At the transition-state theory on rev-vdW-DF2//r2SCAN+rVV10 level, the reaction SiH(NMe2)3 → Si(NMe2)3* + H* (SiH(NMe2)3 = tris(dimethylamino)silane) at a full inhibitor layer of butanethiol (bound by BuSH → C4H9S* + ½ H2; 6.1 per nm²) on clean W(110) (1.48 nm² cell, gas at 10 Pa) (remark: not checked against measurements; from a constrained structure, not a true saddle; the inhibitors move aside, over an unknown barrier; with estimated vibrations) shows an activation energy for reaction out of the adsorbed state from the Arrhenius equation at 250 °C of 8.06 eV, a decadic logarithm of the rate coefficient in s⁻¹ for reaction out of the adsorbed state at 250 °C of -67.3 and a log10 of the reactive sticking coefficient at 250 °C of -82.8.
At the transition-state theory on r2SCAN+rVV10 level, the reaction Co(C5H5)* + H2 → CoH(C5H5)* + H* (with that H on an atom that held the fragment) on amorphous Si3N4 with 4.3 NH2 and 4.3 NH per nm², carrying the product of N-H* + CoCp2 → N-Co(C5H5)* + CpH (1.16 nm² cell, gas at 10 Pa) (remark: not checked against measurements; a bond of the adsorbed molecule is much longer than in the gas; includes a rearrangement of the surface; its edge-sharing tetrahedra may be unusually reactive; one patch of a glass that a learned potential made; the precursor's own reaction is doubtful; the reference surface relaxed to a lower form; the slab has a lower form) shows an activation energy for reaction out of the adsorbed state from the Arrhenius equation at 250 °C of 0.72 eV, a base-10 logarithm of the Arrhenius A factor for reaction from the adsorbed precursor state in s⁻¹ at 250 °C of 13.3, a decadic logarithm of the rate coefficient in s⁻¹ for reaction out of the adsorbed state at 250 °C of 6.4 and a base-10 logarithm of the per-site forward rate in s⁻¹ at 250 °C, assuming no reverse reaction of -1.4.
According to transition-state theory on HSE06-D3(BJ)//r2SCAN+rVV10, the reaction Mo(PhEt)2 → Mo(PhEt)* + PhEt (Mo(PhEt)2 = bis(ethylbenzene)molybdenum) on amorphous InGaZnO4 film surface with an areal OH density of 6.9/nm² (1.16 nm² cell, gas at 10 Pa) (remark: r2SCAN+rVV10 missed its lab check on sticking probabilities; a lower path may exist; an electron probably moves on adsorption; crowded by its periodic images; one patch of a glass that a learned potential made; the slab has a lower form) has an activation energy for reaction out of the adsorbed state from the Arrhenius equation at 250 °C of 1.85 eV and a decadic logarithm of the rate coefficient in s⁻¹ for reaction out of the adsorbed state at 250 °C of -4.6.
At the transition-state theory on optB88-vdW//r2SCAN+rVV10 level, the reaction CoCp(CO)2 → Co(C5H5)(CO)* + CO* (CoCp(CO)2 = dicarbonyl(cyclopentadienyl)cobalt) at a full inhibitor layer of acetylacetone (enol) (bound by Hacac → C5H7O2* + ½ H2; 2.7 per nm²), less one molecule per cell, on clean Co(0001) (1.47 nm² cell, gas at 10 Pa) (remark: not checked against measurements; from a constrained structure, not a true saddle; with estimated vibrations) shows an activation energy for reaction out of the adsorbed state from the Arrhenius equation at 250 °C of 0.40 eV, a decadic logarithm of the rate coefficient in s⁻¹ for reaction out of the adsorbed state at 250 °C of 9.2 and a base-10 logarithm of the per-site forward rate in s⁻¹ at 250 °C, assuming no reverse reaction of 4.2.
According to transition-state theory on rev-vdW-DF2//r2SCAN+rVV10, the reaction [C2H6N]* + MoO2Cl2 → Cl* + [C2H6N]MoO2Cl at a full inhibitor layer of (dimethylamino)trimethylsilane (bound by SiMe3(NMe2) + F* → C2H6N* + SiC3H9F; 2.5 per nm²) on fluorine-functionalized amorphous HfO2 at a coverage of 6.7 F/nm² (1.19 nm² cell, gas at 10 Pa) (remark: not checked against measurements; from a constrained structure, not a true saddle; one patch of a glass that a learned potential made; the slab has a lower form; with estimated vibrations) has an activation energy for reaction out of the adsorbed state from the Arrhenius equation at 400 °C of 1.17 eV, a decadic logarithm of the rate coefficient in s⁻¹ for reaction out of the adsorbed state at 400 °C of 4.5, a common logarithm of the rate coefficient for the reverse process (per second) at 400 °C of 12.1 and a log10 of the reactive sticking coefficient at 400 °C of -6.7.
According to transition-state theory on optB88-vdW//r2SCAN+rVV10, the reaction Ru(tmm)(CO)3 → Ru(tmm)(CO)2* + CO* (Ru(tmm)(CO)3 = tricarbonyl(trimethylenemethane)ruthenium) at a full inhibitor layer of benzoic acid (bound by PhCOOH → C7H5O2* + ½ H2; 5.6 per nm²) on TiN(100) (clean surface) (1.78 nm² cell, gas at 10 Pa) (remark: not checked against measurements; a surface atom is drawn up, over an unknown barrier; from a constrained structure, not a true saddle; with estimated vibrations) has an activation energy for reaction out of the adsorbed state from the Arrhenius equation at 250 °C of 6.91 eV, a decadic logarithm of the rate coefficient in s⁻¹ for reaction out of the adsorbed state at 250 °C of -55.3 and a log10 of the reactive sticking coefficient at 250 °C of -68.9.
At the transition-state theory on rev-vdW-DF2//r2SCAN+rVV10 level, the reaction Hf(NMe2)4 → C8H23HfN4* + H* (by C-H scission; Hf(NMe2)4 = tetrakis(dimethylamido)hafnium) on Ru(0001) with 1 ML of H in fcc hollow sites (1.01 nm² cell, gas at 10 Pa) (remark: this method missed its lab check on sticking probabilities; another reaction may be faster; from a constrained structure, not a true saddle; with estimated vibrations) shows an activation energy for reaction out of the adsorbed state from the Arrhenius equation at 250 °C of 1.02 eV, a decadic logarithm of the rate coefficient in s⁻¹ for reaction out of the adsorbed state at 250 °C of 4.1, a common logarithm of the rate coefficient for the reverse process (per second) at 250 °C of 12.3 and a log10 of the reactive sticking coefficient at 250 °C of -8.3.
At the transition-state theory on rev-vdW-DF2//r2SCAN+rVV10 level, the reaction O-H* + Hf(MeCp)2Me(OMe) → O-Hf(MeCp)2Me* + MeOH (Hf(MeCp)2Me(OMe) = methoxo(methyl)bis(methylcyclopentadienyl)hafnium) on hydroxylated α-cristobalite SiO2(101) (4.9 single silanols/nm²) (1.63 nm² cell, gas at 10 Pa) (remark: this method missed its lab check on sticking probabilities) shows an activation energy for reaction out of the adsorbed state from the Arrhenius equation at 250 °C of 0.29 eV, a decadic logarithm of the rate coefficient in s⁻¹ for reaction out of the adsorbed state at 250 °C of 8.0, a common logarithm of the rate coefficient for the reverse process (per second) at 250 °C of 4.9 and a log10 of the reactive sticking coefficient at 250 °C of -2.9.
At the transition-state theory on rev-vdW-DF2//r2SCAN+rVV10 level, the reaction O-H* + Hf(OiPr)4 → O-Hf(OiPr)3* + iPrOH (Hf(OiPr)4 = tetraisopropoxohafnium) on amorphous Al2O3 with 7.2 OH per nm² (2.22 nm² cell, gas at 10 Pa) (remark: this method missed its lab check on sticking probabilities; a lower path may exist; includes a surface proton's move; one patch of a glass that a learned potential made; the slab has a lower form) shows an activation energy for reaction out of the adsorbed state from the Arrhenius equation at 250 °C of 0.19 eV and a decadic logarithm of the rate coefficient in s⁻¹ for reaction out of the adsorbed state at 250 °C of 10.6.
According to transition-state theory on optB88-vdW//r2SCAN+rVV10, the reaction HfCp(NMe2)3 → Hf(C5H5)(NMe2)2* + NMe2* (HfCp(NMe2)3 = (cyclopentadienyl)tris(dimethylamido)hafnium) at a full inhibitor layer of butyltrihydroxysilane (bound by Si(nBu)(OH)3 → SiC4H11O3* + ½ H2; 5.4 per nm²) on clean Cu(111) (1.48 nm² cell, gas at 10 Pa) (remark: not checked against measurements; a surface atom is drawn up, over an unknown barrier; from a constrained structure, not a true saddle; its electronic state is in doubt; the reference layer relaxed to a lower form; with estimated vibrations) has an activation energy for reaction out of the adsorbed state from the Arrhenius equation at 250 °C of 3.29 eV, a decadic logarithm of the rate coefficient in s⁻¹ for reaction out of the adsorbed state at 250 °C of -21.9 and a log10 of the reactive sticking coefficient at 250 °C of -34.9.
According to transition-state theory on HSE06-D3(BJ)//r2SCAN+rVV10, the reaction Ru(tmm)(CO)3 → C7H5O3Ru* + H* (by C-H scission, and then H2O leaves to the gas; Ru(tmm)(CO)3 = tricarbonyl(trimethylenemethane)ruthenium) at a full inhibitor layer of 3-hexyne (bound by hexyne + H* → C6H11*; 2.8 per nm²) on (0001) surface of wurtzite CoO bearing 5.7 bridging OH groups per square nanometre, representing cobalt native oxide (1.40 nm² cell, gas at 10 Pa) (remark: not checked against measurements; an unconfirmed saddle; with estimated vibrations) has an activation energy for reaction out of the adsorbed state from the Arrhenius equation at 250 °C of 2.80 eV, a decadic logarithm of the rate coefficient in s⁻¹ for reaction out of the adsorbed state at 250 °C of -14.1, a common logarithm of the rate coefficient for the reverse process (per second) at 250 °C of 11.4 and a log10 of the reactive sticking coefficient at 250 °C of -35.3.
According to transition-state theory on HSE06-D3(BJ)//r2SCAN+rVV10, the reaction O-H* + Mo(cht)(CO)3 → O-Mo(CO)3(cht·H)* (Mo(cht)(CO)3 = tricarbonyl(cycloheptatriene)molybdenum) on hydroxylated monoclinic ZrO2(-111), with 4.5 bridging OH per nm² (1.33 nm² cell, gas at 10 Pa) (remark: r2SCAN+rVV10 missed its lab check on sticking probabilities; a lower, reacted state exists; includes a rearrangement of the surface) has an activation energy for reaction out of the adsorbed state from the Arrhenius equation at 250 °C of 0.68 eV, a decadic logarithm of the rate coefficient in s⁻¹ for reaction out of the adsorbed state at 250 °C of 5.7 and a base-10 logarithm of the per-site forward rate in s⁻¹ at 250 °C, assuming no reverse reaction of 2.0.
According to transition-state theory on rev-vdW-DF2//r2SCAN+rVV10, the reaction HfCl4 → HfCl3* + Cl* at a full inhibitor layer of aniline (bound by aniline → C6H6N* + ½ H2; 2.4 per nm²) on clean Ta(110) (1.23 nm² cell, gas at 10 Pa) (remark: not checked against measurements; an unconfirmed saddle; with estimated vibrations) has an activation energy for reaction out of the adsorbed state from the Arrhenius equation at 250 °C of 0.68 eV, a decadic logarithm of the rate coefficient in s⁻¹ for reaction out of the adsorbed state at 250 °C of 6.6, a common logarithm of the rate coefficient for the reverse process (per second) at 250 °C of 7.6 and a base-10 logarithm of the per-site forward rate in s⁻¹ at 250 °C, assuming no reverse reaction of -0.4.
According to transition-state theory on rev-vdW-DF2//r2SCAN+rVV10, the reaction MoOCl3* + H2 → MoHOCl2* + HCl on amorphous MoO3 with 4.1 OH per nm² (a model of molybdenum's native oxide), carrying the product of MoOCl4 → MoOCl3* + Cl* (1.46 nm² cell, gas at 10 Pa) (remark: not checked against measurements; a higher saddle may lie on the way; a lower path may exist; one patch of a glass that a learned potential made; the precursor's own reaction is doubtful) has an activation energy for reaction out of the adsorbed state from the Arrhenius equation at 250 °C of 1.34 eV, a decadic logarithm of the rate coefficient in s⁻¹ for reaction out of the adsorbed state at 250 °C of -4.2, a common logarithm of the rate coefficient for the reverse process (per second) at 250 °C of 9.7 and a log10 of the reactive sticking coefficient at 250 °C of -16.1.
According to transition-state theory on ωB97M-V//r2SCAN+rVV10, the reaction C2H5O* + H2 → EtOH + H* at a full inhibitor layer of ethanol (bound by EtOH + OH* → C2H5O* + H2O; 4.7 per nm²) on amorphous Ta2O5 film surface with an areal OH density of 4.7/nm² (1.27 nm² cell, gas at 10 Pa) (remark: r2SCAN+rVV10 missed its lab check on layers' densities and losses; a higher saddle may lie on the way; an unconfirmed saddle; one patch of a glass that a learned potential made; the slab has a lower form; with estimated vibrations) has an activation energy for reaction out of the adsorbed state from the Arrhenius equation at 250 °C of 1.39 eV, a decadic logarithm of the rate coefficient in s⁻¹ for reaction out of the adsorbed state at 250 °C of -1.7 and a log10 of the reactive sticking coefficient at 250 °C of -17.3.
According to transition-state theory on rev-vdW-DF2//r2SCAN+rVV10, the reaction MoCl5 → MoCl4* + Cl* at a full inhibitor layer of acetylacetone (enol) (bound by Hacac + OH* → C5H7O2* + H2O; 2.5 per nm²), less one molecule per cell, on disordered RuO2/Ru(0001) with 3.8 OH nm⁻², a stand-in for ruthenium's native oxide (1.57 nm² cell, gas at 10 Pa) (remark: not checked against measurements; its electronic state is in doubt; one patch of a glass that a learned potential made; with estimated vibrations) has an activation energy for reaction out of the adsorbed state from the Arrhenius equation at 400 °C of 0.84 eV, a decadic logarithm of the rate coefficient in s⁻¹ for reaction out of the adsorbed state at 400 °C of 6.9 and a base-10 logarithm of the per-site forward rate in s⁻¹ at 400 °C, assuming no reverse reaction of 4.1.